formula  symmetry  system  functional  remark  result  measured
Hf2TiSi2 (101)  P4/mbm  11.3 Å thin film  DFT-HSE06  -  density of states within about 0.2 eV of the Fermi level 0.558 states/eV per atom  -
TiSiC2 (11-20)  P3m1  8.1 Å thin film  DFT-HSE06  -  calculated smallest direct gap 1.850 eV  -
La3PSe2  P-3m1  Vac_{Se}^0 center, calculated in a cell of 24 atoms  DFT-r2SCAN  -  mean outward shift of the defect site's first shell of neighbours 0.010 Å; largest shift of a host atom 0.033 Å  -
VSn2O6  C2/m  -  MACE-MPA-0 (machine-learned potential)  -  volume 12.3 Å³/atom  -
RhCo3N  Pm-3m  Vac_{N}^0 center, vs. pure elements, 40 atoms/cell  DFT-r2SCAN  -  formation energy 0.04 eV  -
TiPtAuCu (100)  I-4m2  5.8 Å thin film  MGGAC  -  density of states within about 0.2 eV of the Fermi level 0.933 states/eV per atom  -
K3Ag3As2  R-3m  -  DFT-HSE06  -  bulk modulus 24 GPa  -
AuSn5Sb4  I4/mmm  -  DFT-r2SCAN  -  formation energy 0.03 eV/atom  -
Sn3GeSi2N8  R3m  As_{N} center (next to 2 Si and 2 Sn), 1 out of 16  r²SCAN+rVV10  -  substitution energy 3.41 eV  -
La5RuTe4  -  (001) film, about 10 Å thick (on the ordered crystal's own axes), with Fe for the outermost Ru  DFT-HSE06  -  work function 3.18 eV  -
Ti4C2GeSn  P-6m2  In_{Sn} center, 1 out of 4  DFT (LDA)  doubtful: it includes the strain energy of another functional's geometry  substitution energy -0.01 eV  -
BaCaNi4Ge2 (11-20)  P-6m2  10.2 Å thin film  r²SCAN+rVV10  doubtful: it includes the strain energy of another functional's geometry  surface energy 1.35 J/m2  -
Ba2SnBi2  P4/mbm  -  DFT (LDA)  doubtful  density of states within about 0.2 eV of the Fermi level 0.535 states/eV per atom  -
InAl2P3  Cc  (010) surface, 5.9 Å film  DFT-HSE06  -  surface energy 0.91 J/m2  -
Pt3In2  P6_3/mmc  Ge_{In} center (site 1 of 3), 1 out of 16  optB88-vdW  doubtful: it includes the strain energy of another functional's geometry  substitution energy 0.51 eV  -
Sr2Cu4ZnSi3  P-4m2  Cu_{i}^0 center, vs. pure elements, 30 atoms/cell  SevenNet-l3i5 (machine-learned potential)  -  formation energy 1.12 eV  -
BaCu2HfSe4  I222  -  DFT-PBEsol  -  electron effective mass 0.48 m_e  -
rutile SnO2  P4_2/mnm  Zr_{Sn} center, x_Zr = 25%  DFT-HSE06  -  calculated widest gap near the Fermi level 3.643 eV; calculated gap between filled and empty levels 3.643 eV  SnO2 (P42/mnm): band gap 3.5 eV (n-type electrode)
Ta3Mo2  I4/mmm  Mn_{Mo} center, 1 out of 10  OFR2  -  density of states within about 0.4 eV of the Fermi level 0.854 states/eV per atom  -
MgLa2Cu4Si3  P-4m2  -  DFT-HSE06  -  density of states within about 0.4 eV of the Fermi level 0.345 states/eV per atom  -
BaAgF5  P-1  -  SevenNet-l3i5 (machine-learned potential)  -  volume 17.4 Å³/atom  -
Au7CuAl2  I4/mmm  neutral Cu-on-Al antisite, 30-atom cell, from the pure elements  r²SCAN+D3(BJ)  -  formation energy 1.19 eV  -
BaSrGa4O8  Imm2  neutral O vacancy (site 1 of 3), 28-atom cell, from the pure elements  DFT-HSE06  doubtful: it includes the strain energy of another functional's geometry  formation energy 4.12 eV  -
Y2Ir4GaGe3  P-4m2  neutral Ga-on-Ir antisite (site 2 of 3), 30-atom cell, from the pure elements  DFT-PBEsol  -  formation energy 1.33 eV  -
CoPtNi2Si5  P3m1  Zn_{Si} center (site 5 of 5), 1 out of 20  DFT-HSE06  -  density of states within about 0.4 eV of the Fermi level 0.290 states/eV per atom  -
Nb2WMoSi8  Cmm2  Vac_{Nb}^0 center (site 1 of 2), calculated in a cell of 36 atoms  BEEF-vdW  -  density of states within about 0.4 eV of the Fermi level 0.321 states/eV per atom  -
Zn2Si2P3As  C2  Sn_{As} center, 1 out of 4  r²SCAN0  -  calculated widest gap near the Fermi level 0.760 eV; calculated gap between filled and empty levels 0.000 eV  -
LaNiCuAl2  P4/nmm  -  optB86b-vdW  -  calculated band gap 0.00 eV  -
NbMoN  P3m1  -  DFT-HSE06  -  density of states within about 0.2 eV of the Fermi level 0.513 states/eV per atom; mean Fermi velocity 6.826 10⁵ m/s  -
GaAl2P3 (110)  C222_1  10.4 Å thin film  DFT-r2SCAN  -  ionization potential 5.75 eV  -
Yb2PdIr3  R-3m  -  SevenNet-l3i5 (machine-learned potential)  -  volume 18.1 Å³/atom  -
AgH4WNS4  I-4  Ge_{N} center, 1 out of 4  rev-vdW-DF2  -  reflectance at 589 nm 32.02 %; refractive index at 589 nm 3.413; extinction coefficient at 589 nm 0.781; refractive index at 193 nm 1.861; extinction coefficient at 193 nm 1.356  -